Simulation summary

We ran PBEsol ΔSCF on r2SCAN+rVV10 geometries on a surface Al atom (bonded to 3 N; 2.8 Å below the adsorbate-free surface's top heavy atom) beside intact adsorbed BF3 on pristine AlN (10-10) facet (coverage 1.08 per nm²) (remark: its lab check passed, but had no case like this; at best metastable, as a reacted form is lower; a bond of the surface opens) and found that its core-level Al 2p3/2 binding-energy shift (relative to the substrate's own line) is 1.00 eV.

We ran HSE06 ΔSCF on r2SCAN+rVV10 geometries on an Al atom (bonded to 3 C, and to O of the surface) of intact adsorbed AlMe3 on bare a-Al2O3 (coverage 0.90 per nm²) (remark: its lab check passed, but had no case like this; one small patch, and a learned potential made the glass; at best metastable, as a reacted form is lower) and found that its core-level Al 2p3/2 binding-energy shift (relative to the substrate's own line) is -0.99 eV.